Crystal; Space group; Method; Total magnetic moment per atom [Bohr magnetons per atom]
BaGa2Te2Se2; Cccm; r²SCAN+rVV10; 0.0
SrGaAsO; P63mc; r²SCAN; 0.0